DFT results

a-InGaZnO4 obtained at a quenching rate of 3 K ps⁻¹, O atom (bonded to 1 In and 2 Ga; 3.27 Å from the defect) at an O vacancy holding one H (charge -1; as H on metal; the missing O was bonded to 2 In and 1 Zn; nearest metals In at 1.8 Å, In at 1.8 Å, Zn at 2.0 Å, Ga at 3.0 Å and Ga at 3.4 Å) by r2SCAN (remark: not checked against measurements; a learned potential made the glass; metals trap two of the electrons, and in HSE06 such forms are almost never as stable as charge +1; without the cell's charged background, about 0.2 eV higher per unit of positive charge; with the core hole its sign may differ) => initial-state O 1s binding-energy shift (relative to its element's mean in the defect-free film) -0.27 eV, initial-state O 1s binding-energy shift (relative to the same atom without the defect) -0.19 eV